Relaxed structures from a DFT study of O on As's site at the B core of the 90° Shockley partial in BAs (F-43m)

They can include metastable forms and reference structures, such as a clean host or a free molecule. Learned potentials proposed many of the starting structures, and made any amorphous part.

The defect in the dipole's cell (As287B288O, charge +1), relaxed in r2SCAN:
576
Lattice="16.5858 -16.6472 0.0114 18.557 16.6472 -0.0169 0 0 13.5337" pbc="T T T"
As 17.341 -14.206 0.021
B 19.256 -13.499 0.021
As 13.291 -11.442 0.019
As 19.163 -11.427 0.015
B 15.243 -10.737 0.019
B 21.082 -10.713 0.012
As 9.279 -8.686 0.02
As 15.204 -8.654 0.017
As 21.046 -8.656 0.01
B 11.247 -7.959 0.016
B 17.162 -7.966 0.015
As 17.175 -5.889 0.017
As 22.987 -5.918 0.005
B 24.931 -5.257 0.02
B 7.253 -5.18 0.008
B 13.249 -5.162 0.022
B 19.139 -5.204 0.012
As 24.962 -3.207 0.031
As 13.31 -3.07 0.03
As 19.215 -3.13 0.013
B 21.189 -2.451 0.003
B 3.214 -2.433 0.018
B 15.329 -2.405 0.026
As 15.519 -0.33 0.05
B 0.997 0.354 0.028
B 6.745 0.394 0.049
B 17.525 0.355 0.022
As 17.783 2.425 0.015
As 30.003 2.376 0.016
As 12.097 2.61 0.005
B 25.822 3.01 0.036
B 19.776 3.116 0.009
B 31.945 3.128 0.01
B 14.027 3.202 0.003
As 25.847 5.128 0.017
As 14.084 5.247 0.006
As 19.885 5.192 0.008
B 27.84 5.839 0.007
B 16.025 5.913 0.005
B 21.869 5.871 0.01
As 10.252 7.986 -0.008
As 16.054 7.971 0.006
As 21.901 7.957 0.007
B 12.192 8.644 0.014
B 23.872 8.647 0.011
B 17.994 8.663 0.003
As 12.183 10.682 0.032
As 17.976 10.733 0.001
As 23.853 10.744 0.002
B 14.105 11.378 -0.004
B 19.912 11.431 0
As 19.837 13.507 -0.002
B 15.944 14.181 -0.008
B 26.905 -2.58 0.109
As 3.001 -0.342 0.056
B 11.657 0.617 0.15
As 27.213 -0.586 0.411
B 10.035 0.754 0.523
As 29.493 -0.554 1.543
As 9.367 2.503 1.519
As 10.251 -2.938 1.625
B 7.376 5.959 1.642
As 14.417 -14.214 1.71
B 16.345 -13.501 1.712
As 16.244 -11.429 1.708
As 22.058 -11.412 1.694
B 12.258 -10.785 1.709
B 18.181 -10.733 1.705
As 12.236 -8.673 1.705
As 18.141 -8.661 1.704
As 23.938 -8.654 1.678
B 8.284 -7.984 1.711
B 14.209 -7.966 1.71
B 20.083 -7.967 1.701
B 25.877 -7.999 1.695
As 25.873 -5.971 1.705
As 8.272 -5.862 1.699
As 14.222 -5.869 1.713
As 20.094 -5.901 1.702
B 16.206 -5.191 1.71
B 22.043 -5.221 1.697
B 10.246 -5.128 1.683
As 22.107 -3.154 1.699
As 4.234 -3.115 1.712
As 16.279 -3.11 1.714
B 29.702 -2.579 1.696
B 24.06 -2.492 1.715
B 6.191 -2.386 1.711
B 18.272 -2.426 1.704
B 12.332 -2.32 1.707
As 18.462 -0.353 1.696
As 24.232 -0.41 1.683
B 20.47 0.34 1.67
B 33.239 0.348 1.682
B 14.579 0.384 1.75
As 3.664 2.447 1.704
As 20.736 2.408 1.692
As 14.88 2.454 1.712
B 28.875 2.98 1.705
B 16.852 3.127 1.706
B 22.775 3.071 1.693
B 5.551 3.171 1.691
B 11.194 3.32 1.682
As 28.829 5.116 1.697
As 16.959 5.201 1.7
As 22.853 5.16 1.698
As 11.207 5.323 1.688
B 24.855 5.823 1.718
B 13.146 5.944 1.698
B 18.923 5.889 1.698
As 24.87 7.941 1.704
As 13.16 7.98 1.705
As 18.961 7.966 1.697
B 15.091 8.662 1.698
B 20.92 8.656 1.696
As 15.073 10.716 1.697
As 20.903 10.74 1.694
B 16.995 11.421 1.693
B 22.857 11.444 1.694
As 16.922 13.488 1.686
B 18.834 14.2 1.689
As 18.628 16.291 1.694
B 27.804 -5.316 1.755
As 27.798 -3.289 1.799
As 6.07 -0.285 1.844
As 12.531 -0.242 1.821
B 3.985 0.368 1.758
As 26.738 2.311 1.777
B 26.19 0.283 1.938
As 32.285 -0.382 3.341
B 23.295 0.303 3.344
B 30.24 0.311 3.316
B 8.383 3.26 3.267
As 8.352 5.29 3.307
As 17.347 -14.205 3.4
B 19.26 -13.497 3.4
As 13.286 -11.45 3.398
As 19.163 -11.43 3.395
B 15.241 -10.743 3.397
B 21.085 -10.73 3.388
As 9.276 -8.693 3.403
As 15.204 -8.66 3.397
As 21.044 -8.671 3.388
B 11.245 -7.962 3.392
B 17.162 -7.97 3.395
B 22.974 -7.985 3.375
As 17.176 -5.893 3.396
As 22.972 -5.945 3.386
As 11.249 -5.84 3.383
B 24.913 -5.315 3.391
B 7.277 -5.195 3.405
B 13.24 -5.151 3.402
B 19.139 -5.205 3.392
As 24.925 -3.298 3.398
As 30.643 -3.205 3.407
As 7.206 -3.06 3.405
As 19.214 -3.133 3.391
As 13.284 -3.048 3.413
B 9.242 -2.728 3.369
B 3.203 -2.437 3.4
B 15.318 -2.399 3.406
B 21.179 -2.448 3.386
As 21.34 -0.373 3.371
As 2.995 -0.346 3.405
As 15.499 -0.326 3.437
B 1.012 0.356 3.386
B 17.531 0.356 3.403
As 17.787 2.425 3.394
As 23.71 2.36 3.415
As 29.971 2.384 3.377
As 6.53 2.5 3.386
As 12.014 2.525 3.392
B 19.782 3.112 3.387
B 31.932 3.117 3.377
B 13.969 3.161 3.4
As 25.84 5.121 3.436
As 14.063 5.224 3.394
As 19.887 5.19 3.388
B 27.838 5.829 3.398
B 16.012 5.899 3.391
B 21.872 5.868 3.388
B 10.261 5.979 3.377
As 10.254 8.002 3.387
As 16.048 7.962 3.389
As 21.903 7.958 3.387
B 12.197 8.646 3.402
B 23.878 8.647 3.393
B 17.989 8.657 3.388
As 12.189 10.677 3.421
As 17.972 10.728 3.385
As 23.857 10.75 3.388
B 14.103 11.388 3.396
B 19.908 11.426 3.385
As 19.832 13.501 3.379
B 15.942 14.183 3.376
B 26.823 -2.592 3.507
O 10.07 0.131 3.5
B 11.465 0.451 3.528
B 25.812 3.003 3.478
B 7.124 0.483 3.614
As 26.509 -0.591 3.813
B 8.907 0.481 4.284
As 24.218 -0.566 4.929
B 33.23 0.347 5.044
As 9.235 2.535 4.951
B 7.384 5.947 5.025
As 14.402 -14.217 5.087
B 16.337 -13.507 5.09
As 16.239 -11.433 5.09
As 22.057 -11.407 5.079
B 12.283 -10.753 5.09
B 18.177 -10.739 5.086
As 12.252 -8.658 5.084
As 18.136 -8.667 5.086
As 23.942 -8.656 5.062
B 8.282 -7.993 5.099
B 14.219 -7.958 5.087
B 20.077 -7.976 5.08
B 25.875 -7.982 5.087
As 25.872 -5.952 5.097
As 8.274 -5.878 5.101
As 14.23 -5.869 5.086
As 20.085 -5.915 5.083
B 27.808 -5.301 5.124
B 10.259 -5.175 5.085
B 16.212 -5.191 5.085
B 22.028 -5.244 5.076
As 22.076 -3.194 5.078
As 4.219 -3.131 5.091
As 16.29 -3.113 5.086
As 10.267 -3.037 5.096
B 24.017 -2.578 5.074
B 29.661 -2.504 5.087
B 6.156 -2.393 5.107
B 18.28 -2.425 5.082
B 12.315 -2.333 5.12
As 18.471 -0.352 5.086
As 29.481 -0.411 5.054
As 5.902 -0.298 5.114
B 20.458 0.345 5.069
B 3.915 0.366 5.087
B 14.533 0.381 5.138
As 14.875 2.448 5.093
As 20.723 2.414 5.083
As 3.664 2.452 5.075
B 16.852 3.124 5.084
B 22.743 3.092 5.085
B 28.957 3.084 5.096
B 5.555 3.187 5.073
B 11.144 3.237 5.078
As 16.959 5.199 5.082
As 22.842 5.173 5.086
As 28.88 5.17 5.086
As 11.187 5.274 5.075
B 24.841 5.845 5.104
B 13.129 5.923 5.087
B 18.924 5.886 5.08
As 24.863 7.948 5.091
As 13.152 7.967 5.091
As 18.961 7.962 5.079
B 15.089 8.649 5.081
B 20.919 8.65 5.081
As 15.076 10.701 5.079
As 20.9 10.733 5.077
B 16.995 11.421 5.076
B 22.851 11.432 5.081
As 16.927 13.492 5.07
B 18.842 14.201 5.07
As 18.643 16.292 5.054
As 27.797 -3.271 5.16
As 26.987 2.346 5.166
As 12.432 -0.237 5.251
B 27.529 0.307 5.326
As 8.754 -0.283 6.399
B 9.128 -2.342 6.714
As 21.417 -0.381 6.727
As 32.362 -0.374 6.745
B 23.473 0.303 6.7
B 30.418 0.306 6.714
As 23.749 2.369 6.746
B 8.36 3.261 6.663
As 8.332 5.288 6.717
As 17.343 -14.205 6.781
B 19.258 -13.501 6.778
As 13.291 -11.442 6.785
As 19.164 -11.428 6.776
B 15.244 -10.738 6.783
B 21.083 -10.713 6.767
As 9.28 -8.692 6.792
As 15.204 -8.655 6.781
As 21.046 -8.656 6.77
B 11.254 -7.977 6.776
B 17.163 -7.966 6.779
B 22.98 -7.966 6.757
As 11.269 -5.871 6.771
As 17.176 -5.889 6.779
As 22.986 -5.917 6.769
B 24.931 -5.256 6.787
B 7.251 -5.185 6.789
B 13.256 -5.174 6.779
B 19.14 -5.204 6.775
As 24.961 -3.206 6.797
As 30.644 -3.22 6.762
As 7.191 -3.095 6.787
As 13.324 -3.084 6.778
As 19.216 -3.13 6.775
B 21.189 -2.451 6.767
B 3.22 -2.431 6.79
B 15.341 -2.41 6.775
As 3.03 -0.339 6.804
As 15.549 -0.335 6.782
B 1.014 0.355 6.782
B 6.81 0.383 6.804
B 17.541 0.353 6.767
As 17.787 2.424 6.775
As 30.003 2.376 6.783
As 6.515 2.477 6.762
As 12.074 2.572 6.795
B 25.822 3.009 6.803
B 19.778 3.116 6.773
B 31.945 3.128 6.776
B 14.006 3.191 6.782
As 25.846 5.126 6.786
As 14.081 5.24 6.778
As 19.885 5.191 6.774
B 27.839 5.835 6.775
B 16.023 5.91 6.775
B 21.869 5.87 6.777
B 10.253 5.968 6.758
As 10.252 7.993 6.765
As 16.054 7.97 6.774
As 21.901 7.955 6.776
B 12.192 8.648 6.784
B 23.871 8.644 6.782
B 17.994 8.663 6.771
As 12.183 10.685 6.8
As 17.976 10.734 6.769
As 23.854 10.74 6.776
B 14.106 11.38 6.763
B 19.914 11.433 6.769
As 19.841 13.51 6.766
B 15.945 14.182 6.758
B 26.904 -2.58 6.876
B 11.614 0.584 7.082
As 27.212 -0.586 7.179
B 9.974 0.564 7.777
As 29.493 -0.553 8.31
As 9.339 2.542 8.292
As 23.934 -8.646 8.444
B 10.279 -5.136 8.434
As 10.308 -3.022 8.381
As 24.228 -0.409 8.45
B 20.474 0.34 8.433
B 33.244 0.349 8.444
B 5.529 3.191 8.44
B 7.368 5.972 8.406
As 14.418 -14.212 8.475
B 16.346 -13.5 8.475
As 16.244 -11.428 8.473
As 22.049 -11.4 8.451
B 12.26 -10.786 8.477
B 18.181 -10.733 8.469
As 12.238 -8.676 8.474
As 18.14 -8.66 8.469
B 8.289 -7.974 8.482
B 14.212 -7.969 8.476
B 20.082 -7.967 8.465
B 25.874 -7.992 8.463
As 25.871 -5.967 8.474
As 8.289 -5.85 8.473
As 14.226 -5.874 8.478
As 20.092 -5.901 8.467
B 27.803 -5.313 8.523
B 16.209 -5.193 8.473
B 22.042 -5.221 8.464
As 22.104 -3.154 8.466
As 4.244 -3.107 8.485
As 16.285 -3.112 8.475
B 29.702 -2.578 8.463
B 24.057 -2.491 8.482
B 6.199 -2.369 8.498
B 18.276 -2.427 8.467
B 12.384 -2.348 8.458
As 18.471 -0.354 8.455
As 12.737 -0.275 8.539
B 3.986 0.374 8.514
B 14.697 0.372 8.495
As 26.737 2.311 8.544
As 14.905 2.448 8.471
As 20.74 2.408 8.457
As 3.653 2.452 8.464
B 28.876 2.979 8.472
B 16.866 3.13 8.47
B 22.776 3.072 8.46
B 11.184 3.319 8.452
As 28.83 5.114 8.465
As 16.966 5.202 8.466
As 22.855 5.162 8.465
As 11.208 5.322 8.46
B 24.857 5.826 8.486
B 13.146 5.946 8.466
B 18.927 5.892 8.465
As 24.875 7.946 8.473
As 13.161 7.981 8.473
As 18.965 7.968 8.464
B 15.092 8.663 8.465
B 20.923 8.661 8.464
As 15.074 10.717 8.464
As 20.908 10.744 8.463
B 16.995 11.422 8.46
B 22.862 11.452 8.465
As 16.923 13.49 8.452
B 18.835 14.201 8.454
As 18.635 16.293 8.451
As 27.798 -3.287 8.567
As 6.056 -0.268 8.595
B 26.188 0.283 8.706
As 9.866 -0.239 9.784
B 8.353 3.285 10
B 22.971 -7.983 10.144
As 11.257 -5.839 10.149
B 9.402 -2.297 10.069
As 21.336 -0.372 10.141
As 32.289 -0.381 10.106
B 23.293 0.303 10.113
B 30.244 0.311 10.082
B 1.007 0.357 10.148
As 29.973 2.384 10.144
As 12.037 2.497 10.133
As 6.474 2.56 10.147
B 31.934 3.118 10.145
As 8.336 5.306 10.075
B 10.252 5.984 10.139
As 19.83 13.502 10.145
B 15.942 14.183 10.142
As 17.343 -14.204 10.166
B 19.253 -13.493 10.166
As 13.287 -11.448 10.167
As 19.159 -11.427 10.161
B 15.242 -10.742 10.165
B 21.079 -10.724 10.153
As 9.28 -8.689 10.17
As 15.204 -8.659 10.167
As 21.041 -8.668 10.155
B 11.249 -7.957 10.162
B 17.162 -7.969 10.163
As 17.175 -5.891 10.165
As 22.97 -5.943 10.155
B 24.911 -5.313 10.159
B 13.25 -5.159 10.172
B 19.138 -5.204 10.161
B 7.306 -5.115 10.169
As 24.923 -3.296 10.165
As 30.643 -3.204 10.174
As 13.31 -3.063 10.178
As 19.211 -3.131 10.16
As 7.297 -2.977 10.16
B 3.198 -2.434 10.163
B 15.338 -2.404 10.175
B 21.176 -2.447 10.155
As 2.984 -0.342 10.165
As 15.564 -0.331 10.203
B 11.801 0.411 10.204
B 17.566 0.354 10.175
As 17.801 2.426 10.159
As 23.709 2.36 10.182
B 25.812 3.004 10.246
B 19.79 3.115 10.153
B 13.984 3.154 10.157
As 25.842 5.122 10.203
As 14.068 5.219 10.155
As 19.894 5.194 10.154
B 27.84 5.832 10.166
B 16.016 5.897 10.156
B 21.878 5.876 10.155
As 10.252 8.005 10.153
As 16.049 7.96 10.155
As 21.912 7.968 10.154
B 12.195 8.647 10.168
B 17.99 8.657 10.155
B 23.888 8.668 10.159
As 12.189 10.677 10.188
As 17.972 10.728 10.151
As 23.884 10.779 10.153
B 14.103 11.389 10.162
B 19.908 11.427 10.151
B 26.822 -2.591 10.275
B 6.918 0.562 10.42
As 26.508 -0.59 10.58
B 8.56 0.562 11.104
As 24.217 -0.565 11.697
As 9.198 2.53 11.673
As 23.94 -8.654 11.833
B 22.028 -5.243 11.846
B 10.269 -5.123 11.844
As 22.074 -3.194 11.847
As 4.221 -3.127 11.847
As 10.295 -3.001 11.818
B 24.016 -2.577 11.842
B 6.153 -2.371 11.841
As 29.483 -0.411 11.82
B 20.458 0.346 11.846
B 33.23 0.347 11.811
As 3.646 2.459 11.849
B 16.865 3.126 11.848
B 5.531 3.211 11.849
B 11.138 3.203 11.81
As 16.965 5.201 11.848
As 11.179 5.257 11.822
B 7.378 5.949 11.797
B 13.126 5.913 11.845
B 18.928 5.888 11.846
As 18.964 7.964 11.845
B 15.087 8.645 11.846
B 20.921 8.654 11.845
As 15.075 10.698 11.844
As 20.903 10.736 11.841
B 16.993 11.42 11.842
B 22.854 11.439 11.841
As 16.926 13.492 11.836
B 18.84 14.201 11.836
As 18.642 16.293 11.821
As 14.402 -14.217 11.856
B 16.337 -13.507 11.859
As 16.239 -11.433 11.859
As 22.045 -11.392 11.854
B 12.283 -10.748 11.861
B 18.177 -10.738 11.856
As 12.251 -8.65 11.856
As 18.135 -8.666 11.856
B 8.287 -7.974 11.861
B 14.219 -7.956 11.859
B 20.076 -7.976 11.85
B 25.874 -7.981 11.854
As 25.872 -5.951 11.864
As 8.288 -5.851 11.855
As 14.23 -5.866 11.861
As 20.084 -5.914 11.852
B 27.807 -5.301 11.891
B 16.211 -5.189 11.86
As 27.797 -3.27 11.927
As 16.288 -3.111 11.865
B 29.662 -2.504 11.853
B 18.279 -2.425 11.858
B 12.339 -2.339 11.89
As 18.471 -0.351 11.87
As 5.798 -0.286 11.909
B 3.849 0.37 11.874
B 14.595 0.379 11.901
As 26.988 2.347 11.932
As 14.896 2.449 11.853
As 20.724 2.416 11.853
B 22.745 3.094 11.853
B 28.958 3.085 11.864
As 22.845 5.177 11.853
As 28.881 5.171 11.852
B 24.844 5.851 11.869
As 13.149 7.961 11.854
As 24.87 7.958 11.855
As 12.546 -0.25 11.967
B 27.531 0.307 12.092
As 8.647 -0.281 13.088
B 9.119 -2.32 13.436
B 8.365 3.243 13.421
B 22.981 -7.968 13.528
As 11.258 -5.84 13.535
As 30.644 -3.221 13.529
As 7.18 -3.089 13.531
As 21.418 -0.381 13.499
As 32.363 -0.375 13.513
B 23.474 0.304 13.469
B 30.418 0.306 13.482
As 23.749 2.37 13.513
As 6.505 2.483 13.529
As 8.335 5.277 13.484
B 10.255 5.957 13.515
